Formula; System; Functional; Remark; Result
an O vacancy near the interface of HfO2 on Ge(001); 1.2 Å into the amorphous HfO2 from interface 1, the upper (001) face of Ge against HfO2, at a site bonded to 1 Ge + 1 Hf; TASK; "one site in one model; one charge is only metastable; includes a wider rearrangement of the stack; the defect moves or rebonds away from this site; not converged with the cell's size; a lower structure may be missing; the same calculation in HSE06 missed its lab check"; "transition level above valence band of Ge (+2/+1) 3.21 eV; transition level above valence band of Ge (+2/0) 1.58 eV"
near-interface H interstitial in SiO2/Ge(001); host a-SiO2, depth from interface 2: 0.4 Å, bonded neighbors: 1 O at q = +1, 1 O at q = -1; HISS; "one site in one model; a metastable level in HSE06; includes a wider rearrangement of the stack; its rebonding leaves an atom further out short of a bond; the H stays a proton, with its electrons on the stack's own atoms; its depth differs with its charge; the same calculation in HSE06 missed its lab check"; transition level above valence band of Ge (0/-1) 0.38 eV
a regular Ge-Ge bond near the interface of nitrided GeO2 on Ge(001); 0.1 Å into the amorphous GeO2 from interface 2, at a site bonded to 3 Ge + 1 O; HSE06; "one site in one model; one charge is only metastable; not converged with the cell's size; this method missed its lab check"; "transition level above valence band of Ge (0/-1) 2.02 eV; transition level below conduction band of Ge (0/-1) -1.36 eV; transition level above valence band of amorphous GeO2 (0/-1) 5.37 eV; transition level below conduction band of amorphous GeO2 (0/-1) -0.18 eV"